| crystal | case | theory | remark | result |
|---|---|---|---|---|
| a-SiO2 (4.1 OH/nm²) | reaction O-H* + HfCl4 → O-HfCl3* + HCl at a full inhibitor layer of trimethoxy(propyl)silane (bound by Si(nPr)(OMe)3 + H* → SiC5H13O2* + CH4O; 2.8 per nm²), lateral cell area 1.45 nm², under 10 Pa of gas | transition-state theory on optB88-vdW//r2SCAN+rVV10 | not checked against measurements; an unconfirmed saddle; one patch of a glass that a learned potential made; the separated products may be too high; the slab has a lower form; with estimated vibrations | log10 of the net rate per site in s⁻¹ at 150 °C, ignoring competing reactions -4.5; log10 of the net rate per site in s⁻¹ at 250 °C, ignoring competing reactions -3.6; log10 of the net rate per site in s⁻¹ at 350 °C, ignoring competing reactions -3.2 |
| Mo (110), bare | reaction MoCl5 → MoCl5* (between the inhibitors) at a full inhibitor layer of butylamine (bound by BuNH2 → C4H10N* + ½ H2; 5.9 per nm²), lateral cell area 1.54 nm², under 10 Pa of gas | transition-state theory on r2SCAN+rVV10 | not checked against measurements; each molecule is taken to wait as the bound ion; from a constrained structure, not a true saddle; the adsorbed precursor is ionized, so this holds only at about one per cell; the inhibitors move aside, over an unknown barrier; the top may be a constrained point on the way into the layer; with estimated vibrations | log10 of the net rate per site in s⁻¹ at 250 °C, ignoring competing reactions -7.2; log10 of the net rate per site in s⁻¹ at 400 °C, ignoring competing reactions -4.3; log10 of the net rate per site in s⁻¹ at 550 °C, ignoring competing reactions -3.6 |
| a-HfO2 (6.7 OH/nm²) | reaction O-H* + HfCp(NMe2)3 → O-Hf(C5H5)(NMe2)2* + HNMe2 (HfCp(NMe2)3 = (cyclopentadienyl)tris(dimethylamido)hafnium) at a full inhibitor layer of isopropanol (bound by iPrOH + OH* → C3H7O* + H2O; 5.0 per nm²), less one molecule per cell,, lateral cell area 1.19 nm², under 10 Pa of gas | transition-state theory on r2SCAN+rVV10 | not checked against measurements; from a constrained structure, not a true saddle; one patch of a glass that a learned potential made; the final products' energy is unknown; with estimated vibrations | log10 of the net rate per site in s⁻¹ at 150 °C, ignoring competing reactions -49.9; log10 of the net rate per site in s⁻¹ at 250 °C, ignoring competing reactions -41.7; log10 of the net rate per site in s⁻¹ at 350 °C, ignoring competing reactions -36.2 |
| W (110), bare | reaction Mo(CO)6 → Mo(CO)5* + CO* at a full inhibitor layer of 1-hexyne (bound by BuCCH → C6H9* + ½ H2; 5.4 per nm²), lateral cell area 1.48 nm², under 10 Pa of gas | transition-state theory on optB88-vdW//r2SCAN+rVV10 | not checked against measurements; from a constrained structure, not a true saddle; the final products' energy is unknown; with estimated vibrations | log10 of the net rate per site in s⁻¹ at 150 °C, ignoring competing reactions -54.9; log10 of the net rate per site in s⁻¹ at 250 °C, ignoring competing reactions -44.9; log10 of the net rate per site in s⁻¹ at 350 °C, ignoring competing reactions -38.1 |
| bare TiN(100) slab | reaction [C4H7O]* + RuCp2 → C5H5* + [C4H7O]Ru(C5H5)* (RuCp2 = bis(cyclopentadienyl)ruthenium) at a full inhibitor layer of butanal (bound by butanal → C4H7O* + ½ H2; 5.6 per nm²), lateral cell area 1.78 nm², under 10 Pa of gas | transition-state theory on r2SCAN+rVV10 | not checked against measurements; from a constrained structure, not a true saddle; the final products' energy is unknown; with estimated vibrations | log10 of the net rate per site in s⁻¹ at 150 °C, ignoring competing reactions -60.9; log10 of the net rate per site in s⁻¹ at 250 °C, ignoring competing reactions -49.2; log10 of the net rate per site in s⁻¹ at 350 °C, ignoring competing reactions -41.2 |
| Cu2O(100) with 5.6×10¹⁴ cm⁻² bridging OH (copper native oxide model) | reaction [C4H10O3P]* + Ru(tmm)(CO)3 → [C4H10O3P]Ru(tmm)(CO)2* + CO (Ru(tmm)(CO)3 = tricarbonyl(trimethylenemethane)ruthenium) at a full inhibitor layer of butylphosphonic acid (bound by BuPO3H2 + OH* → PC4H10O3* + H2O; 5.6 per nm²), less one molecule per cell,, lateral cell area 1.43 nm², under 10 Pa of gas | transition-state theory on rev-vdW-DF2//r2SCAN+rVV10 | not checked against measurements; from a constrained structure, not a true saddle; other bonds change too; the final products' energy is unknown; the reference layer relaxed to a lower form; with estimated vibrations | log10 of the net rate per site in s⁻¹ at 150 °C, ignoring competing reactions -53.4; log10 of the net rate per site in s⁻¹ at 250 °C, ignoring competing reactions -43.4; log10 of the net rate per site in s⁻¹ at 350 °C, ignoring competing reactions -36.7 |
| pristine amorphous Al2O3 | reaction O-[C4H12NSi]* + MoO2Cl2 → O-MoOCl2(O[C4H12NSi])* at a full inhibitor layer of (dimethylamino)trimethylsilane (bound by SiMe3(NMe2) → SiC4H12N* + CH3*; 0.9 per nm²), lateral cell area 1.11 nm², under 10 Pa of gas | transition-state theory on optB88-vdW//r2SCAN+rVV10 | not checked against measurements; an unconfirmed saddle; one patch of a glass that a learned potential made; the product can fall back, so it assumes a further step that takes 1 s; with estimated vibrations | log10 of the net rate per site in s⁻¹ at 250 °C, ignoring competing reactions -13.7; log10 of the net rate per site in s⁻¹ at 400 °C, ignoring competing reactions -9.8; log10 of the net rate per site in s⁻¹ at 550 °C, ignoring competing reactions -10.0 |
| a-Si3N4 with 4.3 NH2/nm² and 4.3 NH/nm² | reaction HexSH → C6H13S* + H* (by S-H scission, opening one of the surface's Si-N bonds; HexSH = hexanethiol), lateral cell area 1.16 nm², under 10 Pa of gas | transition-state theory on r2SCAN+rVV10 | this method missed its lab check on sticking probabilities; its edge-sharing tetrahedra may be unusually reactive; one patch of a glass that a learned potential made; the product can fall back, so it assumes a further step that takes 1 s; the slab has a lower form; with estimated vibrations | log10 of the net rate per site in s⁻¹ at 150 °C, ignoring competing reactions -5.9; log10 of the net rate per site in s⁻¹ at 250 °C, ignoring competing reactions -7.7; log10 of the net rate per site in s⁻¹ at 350 °C, ignoring competing reactions -8.9; log10 of the net rate per site in s⁻¹ at 450 °C, ignoring competing reactions -9.8 |